Simulation summary

optB88-vdW//rev-vdW-DF2 run on SiHCl3 on the Ni-terminated (100) surface of δ-Ni2Si (axes b < a < c) bearing 13.4 Si atoms per nm², simulation cell of 1.05 nm² in the surface plane (remark: the same calculation in rev-vdW-DF2 missed its lab check on clean surfaces; an adsorbed state may be short-lived; it may split as it lands; it binds differently on the clean surface) finished: change in adsorption energy relative to the clean surface (positive = weaker binding) = 0.94 eV